r²SCAN+rVV10 with HSE06 band edges predicts that the KI (110)/AgAlTe2 (110) heterojunction has a VBO (film relative to the substrate) of -1.86 eV and a CBO (film relative to the substrate) of 0.886 eV.